Si(001)-(2×1)-H surface with the in-plane lattice strained −1.5% from its unstrained value, reaction H* + H* → H2(g) (recombinative desorption; both atoms leave one Si atom) with both atoms from the first of two neighbouring top atoms that aren't dimerised (SiH-H and SiH-H), 2.29 nm² cell by r2SCAN+rVV10 (remark: not checked against measurements) -> reaction energy (to the separated products) 1.69 eV, reaction energy (to the adsorbed products, before desorption) 1.65 eV, desorption energy of the gaseous product 0.04 eV
reaction Cu(CH3CH(CH2)NC(CH3)NCH(CH3)CH3)* → Cu* + CH3CH(CH2)NC(CH3)NCH(CH3)CH3* on Al-terminated θ-CuAl2(001) by harmonic transition-state theory on r2SCAN+rVV10//rev-vdW-DF2 (remark: the same calculation in rev-vdW-DF2 missed its lab check on barriers; the saddle has no imaginary mode on a rigid slab; the surface itself rearranges) -> log10 of the forward rate constant in s⁻¹ (200 °C) 5.3, log10 of the forward rate constant in s⁻¹ (300 °C) 6.5, log10 of the forward rate constant in s⁻¹ (400 °C) 7.4
the aqueous cleavage of the Si-Ge bond of SiH2(OH)-Ge(SiH3)3 (a cluster model of SiGe) by water, 3 further explicit waters, in pure water, an alternative to the lowest path found, direct path with no adduct by PBE0-D3(BJ)/SMD//B3LYP-D4 (remark: this method missed its lab check; ωB97M-V's barriers for Ge and SiGe are far above those from measured etch rates) -> Gibbs energy barrier at 25 °C (largest rise from the reactants or any minimum reached first) 55.8 kJ/mol
InGaZnO4 in the amorphous phase, O atom (bonded to 2 Ga and 1 Zn at 1.82 to 2.10 Å), defect-free, quenched sample 2 by HSE06 on r2SCAN geometries (remark: such values missed their lab check; a learned potential made the glass) -> quadrupole coupling C_Q of ¹⁷O 4.94 MHz